Simulation summary

Compound; Space group; Functional; Result
AgCu2GeSe4; I-42m; r2SCAN meta-GGA; "unscreened plasma frequency 2.54 eV; rms band velocity at the Fermi level 2.75 ×10⁵ m/s; electrical resistivity times electron MFP 23.5 ×10⁻¹⁶ Ω m²; minimum plasma energy ħω_p 2.45 eV; largest principal plasma frequency 2.58 eV; resistivity–mean free path product along the best axis 22.7 ×10⁻¹⁶ Ω m²"
Ti2IrPdAl2; P-6m2; r2SCAN meta-GGA; "Ti 3d PDOS per atom integrated over occupied states 2.9; titanium 3d band centre (filled states only, Fermi level at zero) -1.95 eV; Ir 5d PDOS per atom integrated over occupied states 8.1; iridium 5d band centre (filled states only, Fermi level at zero) -3.36 eV; Pd 4d PDOS per atom integrated over occupied states 9.3; palladium 4d band centre (filled states only, Fermi level at zero) -4.05 eV"
monoclinic Sr₃ZnSn₃; #12; r2SCAN meta-GGA; DOS at the Fermi level 0.17 per eV per atom
LiNiF4; P21/c; r2SCAN+U; "electron effective mass at 7° from [101̄] 3.9 mₑ; electron effective mass at 5° from [101] 8.1 mₑ; m_e* along b 11 mₑ"
orthorhombic ScHf₂Pd₄Ge₄; #71; r2SCAN meta-GGA; "unscreened plasma frequency 2.50 eV; rms band velocity at the Fermi level 3.01 ×10⁵ m/s; electrical resistivity times electron MFP 27.8 ×10⁻¹⁶ Ω m²; minimum plasma energy ħω_p 1.85 eV; largest principal plasma frequency 3.02 eV; resistivity–mean free path product along the best axis 22.3 ×10⁻¹⁶ Ω m²"
rhombohedral Sc₄Ru₂PdZn; #166; r2SCAN meta-GGA; "unscreened plasma energy of the conduction electrons 4.39 eV; energy of the lowest plasmon mode 12.91 eV; −ε_1/ε_2 at 633 nm 0.17; total solar absorptance of an opaque surface 41 %; daylight transmittance of a 10 nm film 34 %; hyperbolic spectral bandwidth Δ(ħω) 0.00 eV"
tetragonal Rb₅Te₃; #87; r2SCAN+rVV10; "shear modulus 9.5 GPa; E 23.8 GPa; negative ratio of transverse to axial strain 0.26; volumetric mass density 4.03 g cm⁻³; B 16.2 GPa; universal anisotropy index A^U 0.11"
tetragonal Ag₆AuGa; #123; r2SCAN meta-GGA; "shear modulus 26.3 GPa; E 72.8 GPa; negative ratio of transverse to axial strain 0.39; volumetric mass density 11.1 g cm⁻³; B 107 GPa; universal anisotropy index A^U 1.5"
orthorhombic Ni₂GaSi₃; #20; r2SCAN meta-GGA; "C11 300 GPa; C12 91.8 GPa; C13 102 GPa; C22 305 GPa; C23 92.2 GPa; C33 302 GPa"
trigonal KGaPaBr₆; #163; r2SCAN+rVV10; "absolute local spin moment on Pa including SOC 0.90 μB; total spin magnetization with SOC 0.93 μB per formula unit"
monoclinic Sr₃TaO₆; #12; r2SCAN meta-GGA; DOS at the Fermi level 0.41 per eV per atom
triclinic K₂MoCl₄F₂; #2; r2SCAN+U; electron effective mass m* 7.00 mₑ
Y2MnPt4Al3; P-4m2; r2SCAN meta-GGA; (ρλ)_max (worst transport axis) 27.6 ×10⁻¹⁶ Ω m²
hexagonal Zr₂PdAs₂; #194; r2SCAN meta-GGA; theoretical electronic band gap 0.00 eV
monoclinic Ho₂NiB₄O₁₀; #14; r2SCAN+U; "net magnetic moment excluding 4f moments 2 μB per formula unit; μ₀M (excl. 4f moments) 0.15 T"
trigonal BiPdPtO₆; #163; r2SCAN meta-GGA; "unscreened plasma frequency 2.39 eV; rms band velocity at the Fermi level 3.50 ×10⁵ m/s; electrical resistivity times electron MFP 32.6 ×10⁻¹⁶ Ω m²; minimum plasma energy ħω_p 1.89 eV; largest principal plasma frequency 3.15 eV; resistivity–mean free path product along the best axis 19.9 ×10⁻¹⁶ Ω m²"